Computed values

Calculations on Br8Co2CsRb (No. 2) with r2SCAN+U+rVV10 yield a formation energy relative to the convex hull of 130 meV atom⁻¹ and a mass density of 3.83 g/cm^3.
With r2SCAN, we obtain for Cu2NiS4Si (No. 42) a ratio of bulk modulus to shear modulus of 2.36, a compressional wave velocity of 5.79 km s⁻¹, a S-wave velocity VS of 3.01 km s⁻¹, a mean acoustic wave velocity of 3.37 km s⁻¹, a T_Debye of 387 K and a minimum phonon thermal conductivity of 0.98 W/(m K).
Calculations on Au5Bi4Cu (No. 79) with r2SCAN yield an avg. Bader charge (Cu) of 0.19 e, an avg. Bader charge (Au) of -0.48 e and an avg. Bader charge (Bi) of 0.55 e.
With r2SCAN, we obtain for Cr2NRu2 (No. 166) a formation energy from the elements of -0.17 eV atom⁻¹.
With r2SCAN+rVV10, we obtain for SrNdAuTe3 (Cmcm) an effective hole mass parallel to a of 0.27 m0, an effective hole mass along the crystallographic c axis of 0.56 m0 and a hole eff. mass (b direction) of 1.0 m0.
Calculations on ScZrCoPt (F-43m) with r2SCAN yield a formation energy from the elements of -0.75 eV atom⁻¹.
With HSE06, we obtain for Li2CoSnO4 (C2) a computed band-gap energy of 2.89 eV.
With r2SCAN, we obtain for GaNiRhTi (No. 216) a small-sphere absorption in water over the 400–700 nm range of 9.4 μm²/μm³ and a small-sphere absorption in water over the 700–1350 nm range of 5.1 μm²/μm³.